Computed values

[LDA] InAlP2 (space group No. 156), -0.75% uniaxial strain parallel to [0001]: strain energy Es = 0.572 meV per atom, longitudinal stress in uniaxial tension (+) or compression (−) = -1.065 GPa
[M06-2X] Ga4AlP5 (space group No. 82), in the unit cell of Ga4AlAs5: calculated lowest direct band-gap energy E_dir = 4.368 eV
[r2SCAN-L] MgZnSb2O7 (space group No. 5): enthalpy of mixing ΔH_mix from the C2/m end members Mg2Sb2O7 and Zn2Sb2O7 = 2.975 meV per atom
[r²SCAN] Sc2GaN3 (space group No. 164), -0.5% (0001) biaxial strain: cell volume per atom = 10.7 A^3/atom
[HSE06] LaSrMg4 (space group No. 216): calculated band gap = 0.00 eV
[OFR2] YNiSi (space group No. 187): heat of formation = -0.81 eV/atom
[HSE06] Cu2GeS3 (space group No. 44), -2.25% [010] uniaxial strain, lateral dimensions fixed (remark: without LO-TO splitting): highest phonon wavenumber at q = 0 (without LO–TO splitting) = 437 1/cm
[r²SCAN] MgHfCu4Zn2 (space group No. 123): density of electronic states g(E) within roughly 0.2 eV on either side of the Fermi level = 0.332 states/eV per atom
[HSE06] CsLiHgS2 (space group No. 119), in the unit cell of CsLiHgSe2: calculated lowest direct band-gap energy E_dir = 2.028 eV
[PBEsol] AgLiHgSiS4 (space group No. 82): calculated lowest direct band-gap energy E_dir = 1.381 eV
[optB88-vdW] Sn2SiGe3 (space group No. 156) (remark: without LO-TO splitting): highest phonon wavenumber at q = 0 (without LO–TO splitting) = 320 1/cm
[vdW-DF] NbMo5Ir2 (space group No. 115): calculated band gap = 0.00 eV
[PBEsol] TaNb7Mo4 (space group No. 139): bulk modulus B = 214 GPa
[PBEsol] Hf2ZnN (space group No. 194), at 3 GPa: cell volume per atom = 15.0 A^3/atom
[r²SCAN] LuTiNO2 (space group I212121): cell volume per atom = 11.2 A^3/atom
[PET-MAD-S 1.6 (machine-learned potential)] K2GeSnBi2 (space group No. 156): G_VRH = 13.65 GPa, Hill-averaged Young's modulus = 33.88 GPa, elastic constant C11 = 43.80 GPa, elastic constant C12 = 14.27 GPa, elastic constant C13 = 12.78 GPa, elastic constant C33 = 31.77 GPa